Simulation summary

- La3PdCu3 in Imm2, neutral Cu-on-La antisite (12-fold site), 35-atom cell: HSE06 density of electronic states g(E) within roughly 0.4 eV on either side of the Fermi level 0.627 states/eV per atom
- LiSrP in P-6m2, (11-20) surface, 6.4 Å film: SevenNet-0 (machine-learned potential) surface energy 0.8 J m⁻²
- Nb4VC5, (110)-oriented film, approximately 9 Å thick, {321} in cubic notation: HSE06 calculated band gap 0.0 eV
- AmI2 in P21/c, (0 0 1) face, d_slab = 11.4 Å: PBEsol+U max. atomic spin moment m_s 6.700 Bohr magnetons
- La4NiPt5Mn2Si8 in Fmm2: SevenNet-l3i5 (machine-learned potential) speed of sound (shear waves, polycrystal) 2.159 km/s, Θ_D (elastic) 276.4 K
- GaAlSe3 in R3c, (11-20) face, d_slab = 9.7 Å: GW (G0W0 from r2SCAN) (remark: doubtful: the cells may differ in a second way, such as a distortion that only some of them made, so their differences needn't come from the stated change) calculated band gap 3.1 eV
- BaBi4O6Cl2 in I4/mmm, iodine-for-chlorine substitution, 1 in every 4 substituted: HSE03 density of electronic states g(E) within roughly 0.4 eV on either side of the Fermi level 0.105 states/eV per atom
- TaNbC in P3m1, Sc substituting for Nb (site 4 of 5), 6.67% Sc: r2SCAN density of electronic states g(E) within roughly 0.4 eV on either side of the Fermi level 0.353 states/eV per atom